Relaxed structures from a DFT study of these cases:
- interstitial N in W5Si3 (I4/mcm)
- off-center N on Si's site in W5Si3 (I4/mcm)
- off-center N on W's site in W5Si3 (I4/mcm)
- interstitial N next to a vacancy of W in W5Si3 (I4/mcm)
- N at a vacancy of W near W on Si's site in W5Si3 (I4/mcm)

They can include metastable forms and reference structures, such as a clean host or a free molecule. Learned potentials proposed many of the starting structures, and made any amorphous part.

A periodic cell (NSi71W120), relaxed in r2SCAN:
192
Lattice="9.6167 9.6167 0 9.6167 -9.6167 0 0 9.6167 -14.8322" pbc="T T T"
W 8.921 2.138 -14.751
W 17.095 8.921 -14.751
W 2.138 10.312 -14.751
W 10.312 17.095 -14.751
Si 4.808 4.808 -13.605
W 9.624 4.807 -13.596
Si 14.425 4.808 -13.605
W 4.807 9.609 -13.596
Si 9.617 9.617 -13.6
W 14.426 9.624 -13.596
W 9.609 14.426 -13.596
Si 9.617 0 -13.465
Si 12.813 1.616 -12.364
W 5.529 2.661 -12.365
Si 8 3.197 -12.364
W 12.278 4.088 -12.365
W 6.959 5.534 -12.362
W 16.573 5.529 -12.365
Si 1.616 6.42 -12.364
Si 11.233 6.424 -12.36
W 4.088 6.956 -12.365
W 13.699 6.959 -12.362
W 8.893 7.465 -12.367
Si 6.424 8.001 -12.36
Si 16.037 8 -12.364
W 11.768 8.893 -12.367
W 7.465 10.341 -12.367
Si 12.809 11.233 -12.36
W 10.341 11.768 -12.367
W 5.534 12.274 -12.362
Si 8.001 12.809 -12.36
W 12.274 13.699 -12.362
W 7.454 0.737 -12.303
W 10.353 2.163 -12.303
W 18.497 7.454 -12.303
W 2.163 8.88 -12.303
Si 9.617 0 -11.071
Si 4.808 4.808 -11.127
W 9.613 4.808 -11.125
Si 14.425 4.808 -11.127
W 4.808 9.62 -11.125
Si 9.617 9.617 -11.126
W 14.425 9.613 -11.125
W 9.62 14.425 -11.125
W 10.349 -2.157 -9.867
W 7.459 -0.732 -9.867
W 11.774 0.732 -9.867
Si 6.418 1.618 -9.88
W 8.885 2.157 -9.867
W 4.08 2.657 -9.89
W 13.704 2.66 -9.887
Si 11.234 3.199 -9.88
W 6.957 4.087 -9.887
W 16.576 4.08 -9.89
W 2.66 5.53 -9.887
W 12.274 5.537 -9.89
Si 8.003 6.422 -9.891
Si 17.616 6.418 -9.88
W 5.537 6.959 -9.89
W 15.146 6.957 -9.887
W 10.345 7.466 -9.898
Si 3.199 7.999 -9.88
Si 12.811 8.003 -9.891
W 7.466 8.888 -9.898
W 11.768 10.345 -9.898
Si 6.422 11.23 -9.891
W 8.888 11.768 -9.898
Si 11.23 12.811 -9.891
Si 4.808 4.808 -8.652
W 9.619 4.809 -8.653
Si 14.425 4.808 -8.652
W 4.809 9.615 -8.653
W 14.425 9.619 -8.653
W 9.615 14.425 -8.653
Si 9.617 0 -8.631
Si 9.617 9.617 -8.64
W 8.891 -2.151 -7.409
W 11.768 -0.725 -7.409
W 7.465 0.725 -7.409
Si 3.199 1.614 -7.415
Si 12.812 1.618 -7.417
W 10.342 2.151 -7.409
W 5.534 2.659 -7.419
W 15.156 2.657 -7.418
Si 7.999 3.195 -7.417
Si 17.619 3.199 -7.415
W 2.657 4.078 -7.418
W 12.275 4.082 -7.419
W 6.959 5.539 -7.418
W 16.575 5.534 -7.419
Si 1.618 6.422 -7.417
Si 11.231 6.418 -7.415
W 4.082 6.958 -7.419
W 13.694 6.959 -7.418
W 8.885 7.462 -7.449
Si 6.418 8.003 -7.415
Si 16.038 7.999 -7.417
W 11.771 8.885 -7.449
W 7.462 10.348 -7.449
W 10.348 11.771 -7.449
W 9.626 -4.803 -6.181
W 4.813 -0.01 -6.181
Si 9.617 0 -6.17
W 14.42 0.01 -6.181
Si 4.808 4.808 -6.178
W 9.607 4.803 -6.181
Si 14.425 4.808 -6.178
Si 9.617 9.617 -6.09
W 10.346 7.445 -5.03
W 7.445 8.887 -5.03
W 11.788 10.346 -5.03
W 8.887 11.788 -5.03
Si 8.002 -3.195 -4.946
W 10.344 -2.154 -4.937
Si 12.812 -1.615 -4.946
W 7.463 -0.727 -4.937
W 11.77 0.727 -4.937
Si 6.422 1.615 -4.946
Si 16.06 1.608 -4.927
W 8.89 2.154 -4.937
W 4.083 2.659 -4.946
W 13.708 2.654 -4.941
Si 1.608 3.173 -4.927
Si 11.232 3.195 -4.946
W 6.962 4.092 -4.941
W 16.574 4.083 -4.946
W 2.654 5.525 -4.941
W 12.276 5.534 -4.946
Si 8.009 6.444 -4.927
W 5.534 6.958 -4.946
W 15.142 6.962 -4.941
Si 12.79 8.009 -4.927
W 9.613 -4.821 -3.709
W 4.795 0.004 -3.709
Si 9.617 0 -3.705
W 14.438 -0.004 -3.709
Si 4.808 4.808 -3.703
W 9.62 4.821 -3.709
Si 14.425 4.808 -3.703
N 9.617 9.617 -2.724
W 17.189 0.639 -2.603
W 0.639 2.045 -2.603
W 8.978 7.572 -2.603
W 11.661 8.978 -2.603
W 6.96 -4.079 -2.474
Si 11.238 -3.207 -2.471
W 13.696 -2.656 -2.474
W 8.903 -2.158 -2.472
Si 6.409 -1.621 -2.471
W 11.774 -0.714 -2.472
W 7.459 0.714 -2.472
Si 3.169 1.616 -2.48
Si 12.824 1.621 -2.471
W 10.331 2.158 -2.472
W 15.193 2.633 -2.484
W 5.537 2.656 -2.474
Si 7.996 3.207 -2.471
Si 17.618 3.169 -2.48
W 2.633 4.04 -2.484
W 12.273 4.079 -2.474
W 6.984 5.577 -2.484
Si 11.232 6.448 -2.48
W 13.657 6.984 -2.484
Si 6.448 8.001 -2.48
W 9.621 -4.846 -1.24
W 4.771 -0.004 -1.24
Si 9.617 0 -1.239
W 14.463 0.004 -1.24
Si 4.808 4.808 -1.246
W 9.613 4.846 -1.24
Si 14.425 4.808 -1.246
Si 9.617 9.617 -0.978
Si 11.235 -6.441 -0.02
W 6.958 -5.541 -0.009
W 12.272 -4.084 -0.009
Si 8.004 -3.204 -0.01
W 5.533 -2.655 -0.009
W 15.158 -2.659 -0.009
W 10.341 -2.155 -0.008
Si 3.176 -1.618 -0.02
Si 12.821 -1.612 -0.01
W 7.461 -0.724 -0.008
W 11.772 0.724 -0.008
Si 6.413 1.612 -0.01
Si 16.058 1.618 -0.02
W 8.893 2.155 -0.008
W 4.076 2.659 -0.009
W 13.701 2.655 -0.009
Si 11.229 3.204 -0.01
W 6.961 4.084 -0.009
W 12.276 5.541 -0.009
Si 7.999 6.441 -0.02

A periodic cell (NSi72W119), relaxed in r2SCAN:
192
Lattice="9.6167 9.6167 0 9.6167 -9.6167 0 0 9.6167 -14.8322" pbc="T T T"
W 8.883 2.151 -14.829
Si 11.234 3.186 -14.829
W 6.948 4.074 -14.83
W 12.274 5.536 -14.827
Si 8.005 6.413 -14.822
W 5.506 6.931 -14.815
W 15.157 6.951 -14.83
W 10.34 7.484 -14.828
W 7.466 8.854 -14.788
W 2.148 10.324 -14.817
W 4.078 12.266 -14.784
W 12.251 15.08 -14.828
W 10.337 17.092 -14.825
Si 6.442 11.141 -14.66
Si 9.611 0.001 -13.592
Si 4.798 4.799 -13.593
W 9.618 4.799 -13.595
Si 14.437 4.803 -13.595
W 4.752 9.551 -13.573
W 14.418 9.612 -13.598
Si 9.574 9.723 -13.62
W 9.586 14.418 -13.616
Si 8.025 12.79 -12.453
W 7.459 0.722 -12.357
W 10.338 2.148 -12.36
W 5.527 2.655 -12.366
Si 7.998 3.192 -12.359
W 12.275 4.08 -12.354
W 6.959 5.53 -12.361
Si 11.233 6.423 -12.378
W 13.696 6.956 -12.364
W 8.909 7.472 -12.363
W 18.5 7.467 -12.358
Si 16.033 8.001 -12.361
W 11.746 8.901 -12.371
Si 12.805 11.231 -12.373
W 5.565 12.252 -12.394
W 12.268 13.697 -12.355
Si 11.213 16.022 -12.377
Si 12.81 1.609 -12.35
W 16.572 5.535 -12.343
W 4.059 6.941 -12.337
Si 6.412 7.976 -12.348
W 2.133 8.872 -12.341
W 7.458 10.309 -12.343
W 10.338 11.76 -12.309
Si 9.609 -0.003 -11.119
Si 4.807 4.798 -11.122
W 9.619 4.809 -11.127
Si 14.426 4.797 -11.129
W 4.791 9.602 -11.113
Si 9.618 9.612 -11.124
W 14.423 9.616 -11.123
W 9.597 14.424 -11.131
W 10.338 -2.158 -9.883
W 7.462 -0.726 -9.884
W 11.762 0.722 -9.883
Si 6.422 1.614 -9.888
W 8.891 2.149 -9.887
W 4.082 2.652 -9.886
W 13.696 2.651 -9.887
Si 11.231 3.192 -9.888
W 6.96 4.08 -9.885
W 16.578 4.071 -9.906
W 2.651 5.524 -9.883
W 12.277 5.535 -9.891
Si 8.001 6.42 -9.897
Si 17.611 6.422 -9.884
W 5.529 6.951 -9.887
W 15.143 6.961 -9.887
W 10.343 7.463 -9.884
Si 3.187 7.994 -9.872
Si 12.807 8.006 -9.905
W 7.46 8.878 -9.875
W 11.773 10.342 -9.873
Si 6.414 11.222 -9.895
W 8.875 11.762 -9.871
Si 11.223 12.801 -9.917
Si 4.806 4.806 -8.65
W 9.617 4.809 -8.659
Si 14.43 4.806 -8.66
Si 9.615 9.615 -8.654
W 9.616 14.418 -8.658
Si 9.615 0 -8.648
W 4.808 9.614 -8.644
W 14.427 9.616 -8.646
Si 11.229 -3.196 -7.409
W 8.891 -2.153 -7.419
Si 6.426 -1.616 -7.408
W 11.767 -0.729 -7.416
W 7.464 0.732 -7.422
Si 3.197 1.618 -7.409
Si 12.813 1.616 -7.419
W 10.348 2.156 -7.414
W 5.54 2.658 -7.42
W 15.153 2.658 -7.421
Si 8.006 3.196 -7.416
W 2.656 4.085 -7.416
W 12.279 4.086 -7.425
W 6.963 5.532 -7.418
W 16.578 5.531 -7.418
Si 11.235 6.425 -7.427
W 4.079 6.957 -7.413
W 13.701 6.963 -7.424
W 8.893 7.467 -7.419
Si 6.423 7.998 -7.419
W 11.774 8.892 -7.42
W 7.464 10.344 -7.414
W 10.343 11.77 -7.423
Si 8.002 12.811 -7.417
W 9.617 -4.808 -6.182
W 4.817 0.006 -6.171
Si 9.615 0.007 -6.178
W 14.426 -0.003 -6.179
Si 4.814 4.808 -6.179
W 9.626 4.81 -6.19
Si 14.43 4.811 -6.185
Si 9.619 9.623 -6.185
W 7.46 -0.726 -4.975
W 11.776 0.727 -4.964
W 4.087 2.653 -4.97
W 13.712 2.658 -4.95
W 12.289 5.536 -4.959
Si 8.005 6.435 -4.964
W 5.525 6.965 -4.951
W 10.352 7.48 -4.96
Si 8.005 -3.19 -4.933
W 10.339 -2.148 -4.948
Si 12.804 -1.61 -4.925
Si 6.42 1.617 -4.9
Si 16.044 1.618 -4.945
W 8.874 2.166 -4.941
Si 1.617 3.197 -4.943
Si 11.24 3.191 -4.941
W 6.976 4.082 -4.924
W 16.581 4.089 -4.946
W 2.658 5.536 -4.943
W 15.157 6.962 -4.947
Si 12.818 8.007 -4.943
W 7.466 8.899 -4.95
W 11.772 10.347 -4.949
W 8.897 11.772 -4.946
W 9.62 -4.801 -3.706
W 4.816 0.002 -3.693
Si 9.615 -0.004 -3.71
W 14.428 0.001 -3.708
Si 4.803 4.802 -3.713
Si 14.432 4.809 -3.709
W 9.659 4.858 -3.735
Si 9.619 9.625 -3.713
W 10.385 2.136 -2.565
W 6.963 -4.074 -2.466
W 13.703 -2.659 -2.47
W 8.902 -2.129 -2.459
W 11.749 -0.713 -2.463
W 17.083 0.731 -2.478
Si 3.196 1.61 -2.463
Si 12.825 1.618 -2.469
W 0.725 2.155 -2.465
W 15.152 2.664 -2.467
Si 8.099 3.229 -2.503
Si 17.618 3.199 -2.473
W 2.668 4.068 -2.478
W 12.276 4.098 -2.477
W 6.964 5.549 -2.535
Si 11.251 6.444 -2.459
W 13.713 6.962 -2.482
W 8.902 7.481 -2.484
Si 6.426 8.01 -2.474
W 11.765 8.904 -2.476
Si 11.234 -3.193 -2.45
Si 6.423 -1.623 -2.445
W 7.493 0.656 -2.442
W 5.485 2.687 -2.411
W 9.617 4.866 -1.26
W 9.615 -4.814 -1.234
W 4.807 -0.007 -1.209
W 14.423 -0.004 -1.234
Si 9.582 0.099 -1.2
N 7.218 2.38 -1.177
Si 4.801 4.822 -1.231
Si 14.422 4.806 -1.235
Si 9.614 9.622 -1.236
Si 3.173 -1.652 -0.034
Si 12.796 -1.61 -0.003
W 17.075 -0.707 0
W 11.743 0.748 -0.003
Si 16.021 1.62 0
W 13.651 2.665 -0.002
Si 11.035 3.11 -0.026
W 6.968 4.168 -0.035
Si 8.002 6.456 0

A periodic cell (NSi71W120), relaxed in r2SCAN:
192
Lattice="9.6167 9.6167 0 9.6167 -9.6167 0 0 9.6167 -14.8322" pbc="T T T"
W 8.891 2.154 -14.819
Si 11.229 3.192 -14.828
W 6.962 4.083 -14.819
W 12.256 5.534 -14.822
Si 8 6.42 -14.828
W 5.532 6.963 -14.827
W 15.134 6.975 -14.823
W 10.343 7.447 -14.822
Si 12.807 7.999 -14.825
W 7.479 8.892 -14.799
W 17.088 8.906 -14.82
W 2.155 10.34 -14.827
W 11.783 10.325 -14.823
Si 16.044 11.235 -14.823
W 8.954 11.676 -14.78
W 4.084 12.288 -14.799
W 13.714 12.28 -14.82
W 6.868 13.762 -14.78
W 12.284 15.132 -14.821
W 10.324 17.093 -14.821
W 9.618 14.427 -13.899
Si 9.615 0.011 -13.588
Si 4.82 4.807 -13.588
W 9.611 4.803 -13.58
Si 14.371 4.836 -13.56
W 4.829 9.637 -13.597
Si 9.644 9.562 -13.56
W 14.428 9.619 -13.589
Si 12.808 1.617 -12.355
W 4.076 6.961 -12.365
W 18.504 7.46 -12.368
Si 6.425 8 -12.355
Si 16.037 8.002 -12.378
W 2.153 8.885 -12.365
Si 12.811 11.228 -12.378
Si 8.017 12.825 -12.44
W 12.269 13.696 -12.368
Si 11.215 16.024 -12.432
W 7.467 0.727 -12.342
W 10.336 2.149 -12.344
W 5.535 2.658 -12.342
Si 8.003 3.195 -12.338
W 12.257 4.081 -12.334
W 6.957 5.528 -12.344
W 16.57 5.541 -12.347
Si 11.225 6.417 -12.342
W 13.689 6.964 -12.331
W 8.89 7.449 -12.334
W 11.772 8.881 -12.331
W 7.47 10.345 -12.349
W 10.349 11.761 -12.347
W 5.537 12.278 -12.349
W 9.613 14.421 -11.252
Si 9.616 -0.008 -11.123
Si 4.8 4.808 -11.123
W 9.615 4.806 -11.088
Si 14.42 4.808 -11.112
W 4.808 9.616 -11.129
Si 9.617 9.611 -11.112
W 14.427 9.619 -11.116
W 10.348 -2.158 -9.899
W 7.466 -0.728 -9.885
W 11.767 0.728 -9.89
Si 6.424 1.616 -9.876
W 8.891 2.154 -9.87
W 4.08 2.658 -9.885
W 13.696 2.659 -9.879
Si 11.227 3.197 -9.865
W 6.963 4.083 -9.87
W 16.579 4.082 -9.902
W 2.651 5.54 -9.899
W 12.267 5.537 -9.867
Si 8.005 6.419 -9.865
Si 17.628 6.419 -9.93
W 5.536 6.959 -9.89
W 15.157 6.964 -9.884
W 10.345 7.459 -9.867
Si 3.197 8.005 -9.902
Si 12.813 8.005 -9.871
W 7.468 8.888 -9.879
W 11.772 10.348 -9.884
Si 6.423 11.231 -9.905
W 8.891 11.77 -9.902
Si 11.227 12.819 -9.93
Si 9.617 0.001 -8.654
Si 4.81 4.808 -8.654
W 4.813 9.621 -8.657
W 9.612 14.42 -8.724
W 9.608 4.799 -8.59
Si 14.426 4.811 -8.649
Si 9.62 9.617 -8.649
W 14.43 9.622 -8.643
W 8.892 -2.156 -7.436
Si 6.426 -1.614 -7.417
W 11.768 -0.73 -7.435
W 7.469 0.733 -7.417
Si 3.194 1.617 -7.417
Si 12.811 1.613 -7.412
W 10.348 2.16 -7.414
W 5.541 2.66 -7.417
W 15.153 2.661 -7.422
W 2.652 4.084 -7.436
W 12.272 4.085 -7.404
W 6.968 5.54 -7.414
W 16.581 5.534 -7.431
Si 1.609 6.417 -7.447
Si 11.223 6.415 -7.361
W 4.078 6.96 -7.435
W 13.698 6.968 -7.417
W 8.894 7.464 -7.404
Si 6.422 8.003 -7.412
W 11.777 8.889 -7.417
W 7.47 10.344 -7.422
W 10.342 11.772 -7.431
Si 8.005 12.814 -7.44
Si 8.005 3.197 -7.327
W 9.616 -4.809 -6.217
W 4.831 0.023 -6.17
Si 9.623 0 -6.188
W 14.426 0.001 -6.186
Si 4.809 4.815 -6.188
Si 14.425 4.814 -6.182
Si 9.622 9.617 -6.182
W 9.616 4.808 -6.063
Si 8.004 -3.198 -4.955
W 10.338 -2.161 -4.964
Si 12.808 -1.617 -4.953
W 7.466 -0.725 -4.973
W 11.777 0.716 -4.952
W 4.084 2.657 -4.973
W 13.709 2.658 -4.954
Si 1.611 3.196 -4.955
W 16.578 4.083 -4.958
W 2.648 5.53 -4.964
W 5.524 6.969 -4.952
W 15.156 6.961 -4.95
W 7.466 8.9 -4.954
W 11.769 10.347 -4.95
W 8.891 11.77 -4.958
Si 16.043 1.618 -4.948
W 8.913 2.132 -4.907
Si 11.236 3.204 -4.898
W 6.94 4.105 -4.907
W 12.29 5.554 -4.948
Si 8.013 6.428 -4.898
W 10.363 7.482 -4.948
Si 12.824 8.016 -4.931
Si 6.446 1.637 -4.84
W 9.612 -4.814 -3.723
W 4.811 0.003 -3.701
Si 9.622 -0.043 -3.724
W 14.43 0.005 -3.716
Si 4.765 4.814 -3.724
Si 14.433 4.815 -3.712
Si 9.623 9.624 -3.712
W 9.662 4.853 -3.529
W 6.963 -4.095 -2.479
Si 11.221 -3.204 -2.48
W 13.688 -2.65 -2.478
W 8.884 -2.161 -2.47
Si 6.418 -1.634 -2.474
Si 16.026 -1.565 -2.456
W 11.776 -0.737 -2.478
W 7.483 0.654 -2.464
W 17.095 0.724 -2.474
Si 3.175 1.609 -2.474
Si 12.86 1.601 -2.456
W 10.454 2.069 -2.54
W 0.714 2.154 -2.479
W 5.462 2.674 -2.464
W 15.149 2.67 -2.474
Si 17.615 3.19 -2.476
W 2.647 4.076 -2.47
W 12.268 4.098 -2.49
W 6.878 5.646 -2.54
W 13.681 6.956 -2.469
W 8.906 7.46 -2.49
W 11.765 8.873 -2.469
W 8.04 3.232 -2.341
Si 11.185 6.376 -2.213
W 9.607 -4.818 -1.235
W 4.815 0.007 -1.232
Si 9.639 -0.031 -1.228
W 14.429 0.004 -1.23
Si 4.777 4.831 -1.228
Si 14.44 4.812 -1.235
Si 9.62 9.632 -1.235
N 8.775 3.967 -0.691
Si 11.268 3.2 -0.205
Si 8.008 6.46 -0.205
Si 6.442 1.634 -0.065
Si 3.198 -1.61 -0.003
